Compound  System  Method  Remark  Relaxed d_min(vac–Zr) [Å]  Relaxed d_min(vac–Pt) [Å]  Relaxed d_min(vac–O) [Å]  Relaxed d_min(vac–Hf) [Å]
polar o-phase (Pca21) Hf₀.₅Zr₀.₅O₂ (111) layer between two grounded Pt (111) contacts  6 cation planes thick, ordered alloy, fcc Pt strained to fit the film, abrupt single-domain model, polarization counted from cubic fluorite, polarized from bottom to top, with one O vacancy just above cation plane 1 from the bottom (by its place in the cubic fluorite), on a site that is threefold in the bulk, one per 45 Å², neutral cell  r²SCAN+rVV10  not checked against measurements; an electrode reconstructed; the vacancy moved to another sort of site, and these values are for that one  1.96  1.55  2.17  2.26